CoCl2, sheet, two layers, parallel, Cl over a deeper Cl / rev-vdW-DF2 / maximum local spin moment 2.482 Bohr magnetons / interlayer binding energy E_b of the two sheets 0.231 J/m2
monoclinic NaKH2O2 in Pm / GGA-PBEsol / maximum zone-centre vibrational frequency of the computational cell 3687 cm^-1
orthorhombic Cd3SSe2 in Imm2 / GGA-PBEsol / m_e* 0.07 m0
monoclinic MoWP2SbAs in Cm, 1 + 1 superlattice / MACE-MPA-0 (machine-learned potential) / formation energy from the elements -0.13 eV atom⁻¹